formula	space group	system	method	remark	result	experiment
LaF3 (lanthanum fluoride)	P63/mmc	+2% uniaxial strain along [0001], other dimensions held	GW (G₀W₀@PBEsol)	-	theoretical band-gap energy 10.64 eV	unstrained LaF3 (P-3c1): band gap 9.7 eV
Li3CrO3H3	R3	-	DFT (PBEsol)	-	ρ 2.313 g/cm3; mean distance to the closest neighbouring atom 1.765 Å; a 5.060 Å; cell parameter along the c axis 12.03 Å; average distance from the Cr site to its 6 nearest neighbors 1.679 Å	-
ZrNbC2	P4/mmm	on the lattice of TiNbC2	DFT (r2SCAN)	-	density of states within about 0.2 eV of the Fermi energy 0.269 states/eV per atom; mean Fermi velocity ⟨vF⟩ 7.595 10⁵ m/s	-
Ba2In7Sn	P-4m2	at 2 GPa	DFT (r2SCAN)	doubtful	density of states within about 0.2 eV of the Fermi energy 0.245 states/eV per atom	-